Calculated properties

With r2SCAN+D3(BJ), we obtain for Ba3MgGe2 (Ibam) (remark: doubtful: the gap is so narrow that the bands may be inverted) a hole mass (harmonic mean over directions) of 0.364 m_e.

With r2SCAN, we obtain for Zn2HfO4 (C2/m) a hole mass (harmonic mean over directions) of 1.362 m_e.

Calculations on ZrSnBr6 (R-3) with r2SCAN+D3(BJ)-ATM yield a hole mass (harmonic mean over directions) of 1.232 m_e.

With r2SCAN, we obtain for Mg3CaO12 (C2) a hole mass (harmonic mean over directions) of 2.502 m_e and an energy of mixing from CaO3 and MgO3 in the Aea2 structure of -6.033 meV/atom.

With r2SCAN+D3(BJ)-ATM, we obtain for Ga4In3P2As5 (Cm) a hole mass (harmonic mean over directions) of 0.130 m_e.

With r2SCAN, we obtain for ordered CuAlSe0.5Te1.5 (Cm) a hole mass (harmonic mean over directions) of 0.513 m_e.

With r2SCAN, we obtain for Sr2TeH2 (C2/m) a hole mass (harmonic mean over directions) of 0.640 m_e.

Calculations on BiSrO3 (R3) with LDA (remark: doubtful) yield a hole mass (harmonic mean over directions) of 6.574 m_e.

With rev-vdW-DF2, we obtain for BeSe (P-3m1) a hole mass (harmonic mean over directions) of 0.471 m_e, a shear modulus (Hill average) of 20.67 GPa, a Young's modulus (Hill average) of 52.09 GPa, an elastic constant C11 of 135.3 GPa, an elastic constant C12 of 35.82 GPa and an elastic constant C13 of 5.19 GPa.

With r2SCAN, we obtain for ordered Li2ZnSi0.5Ge0.5S4 (C2) a hole mass (harmonic mean over directions) of 0.723 m_e and a median energy of the optical transitions of 7.194 eV.

Calculations on ordered Hf0.5Zr0.5Cl4 (P2) with r2SCAN+D3(BJ) (remark: doubtful) yield a hole mass (harmonic mean over directions) of 1.944 m_e.

With MGGAC, we obtain for a sheet of CdI2-type CaI2 (P-3m1) (1 layer) a hole mass (harmonic mean over directions) of 0.673 m_e.

With TM, we obtain for an ultrathin sheet of RhBiBr6 (C2) (1-layer-thick film) (remark: doubtful) a hole mass (harmonic mean over directions) of 4.935 m_e.

With r2SCAN, we obtain for Ba5SrS6 (C2/m) a hole mass (harmonic mean over directions) of 0.619 m_e.

Calculations on CsKCdPbO4 (P2/m) with mBEEF (remark: doubtful) yield a hole mass (harmonic mean over directions) of 1.405 m_e.

With r2SCAN+rVV10, we obtain for an ultrathin sheet of ordered GaSe0.75S0.25 (C2/m) (1-layer-thick film) (remark: doubtful) a hole mass (harmonic mean over directions) of 3.072 m_e.

With HSE06, we obtain for Cs2GeBr6 (Fm-3m) (remark: doubtful) a hole mass (harmonic mean over directions) of 1.564 m_e.

With TASK, we obtain for Sb2SSeI2 (Pm) a hole mass (harmonic mean over directions) of 1.294 m_e.

With MGGAC, we obtain for ordered In0.2Al0.8Sb (I-4m2) a hole mass (harmonic mean over directions) of 0.267 m_e.

Calculations on K2SBr6 (Fm-3m) with HSE06 yield a hole mass (harmonic mean over directions) of 1.838 m_e.

With LDA, we obtain for ordered CaSi0.5Ge0.5O3 (Fm-3m) a hole mass (harmonic mean over directions) of 0.870 m_e, a shear modulus (Hill average) of 151.4 GPa, a Young's modulus (Hill average) of 372.3 GPa, a highest zone-centre vibration of the computed cell of 926.7 cm⁻¹, a Poisson's ratio (Hill average) of 0.229 and a longitudinal speed of sound in a polycrystal of 9.427 km/s.

With r2SCAN, we obtain for ScBiO3 (R3c) a hole mass (harmonic mean over directions) of 1.843 m_e.

Calculations on ordered Sr2CaSn0.5Ge0.5Te4 (C2/m) with vdW-DF (remark: doubtful) yield a hole mass (harmonic mean over directions) of 1.417 m_e.

Calculations on PdPtS4 (C2/m) with r2SCAN+D3(BJ) yield a hole mass (harmonic mean over directions) of 1.757 m_e.